Computed values

With r2SCAN molecular dynamics, we obtain for the recoil ejection of SiF2 from the surface of 2×1-reconstructed Si0.5Ge0.5(100) with one H on each dimer atom, modified by H-to-F replacement at 4.9 per nm² (5.502 eV of recoil energy imparted along the outward normal to the entire SiF2 moiety, attached via 2 Si–Si bonds with its Si lying 3.01 Å beneath the topmost atom, 1.22 nm² simulation cell, 0 K, single run) a magnetic moment summed over the atomic spheres of the SiF2 at 13.3 fs of 0.00 μ_B, a magnetic moment summed over the atomic spheres of the SiF2 at 28.3 fs of 0.00 μ_B, a magnetic moment summed over the atomic spheres of the SiF2 at 47.8 fs of 0.00 μ_B, a magnetic moment summed over the atomic spheres of the SiF2 at 89.8 fs of 0.00 μ_B, a magnetic moment summed over the atomic spheres of the SiF2 at 269.8 fs of 0.00 μ_B and a magnetic moment summed over the atomic spheres of the SiF2 at 383.8 fs of 0.00 μ_B.